DFT results

Compound	Space group	System	Functional	Result
cristobalite-like GeSe2	I-42d	interstitial Ti	r2SCAN+rVV10	Bader charge of the Ti atom (defect charge +3) 1.63 e; Bader charge of the Ti atom (defect charge +2) 1.44 e; Bader charge of the Ti atom (defect charge 0) 1.38 e; Bader charge of the Ti atom (defect charge -1) 1.50 e; Bader charge of the Ti atom (defect charge -2) 1.55 e; Bader charge of the Ti atom (defect charge -3) 1.51 e
fluorinated anatase TiO2(101), with 10.3 F per nm²	-	top Ti atom (originally bonded to 4 O and 2 F) carrying 1 NMe2 (the surface has 1 F fewer), 1.16 nm² cell	r2SCAN+rVV10	Bader charge of the Ti atom 2.27 e; total Bader charge of the ligands -0.18 e; outward displacement of the Ti atom 0.15 Å; length of the Ti atom's shortest bond to the surface 1.91 Å; number of the Ti atom's remaining bonds to the surface 5